Crystal; Symmetry; Functional; Largest atom-resolved magnetic moment [Bohr magnetons]; Magnetic polarization J [T]; Energy gain of the FM state over the most stable alternative spin configuration [meV per magnetic atom]
AgFe2O2(AsO4); Fdd2, orthorhombic; PBE; 3.27; 0.00; -417